Calculated properties

Crystal & Method & Remark & Adsorption energy E_ads (negative = bound) [eV] & Formation energy relative to HF(g), SiH4(g), HI(g) and H2(g) [eV] \\
\hline
SiF3I adsorbed on Si-terminated C54-TiSi2(111) & optB88-vdW//rev-vdW-DF2 & the same calculation in rev-vdW-DF2 missed its lab check & -0.42 & -5.01 \\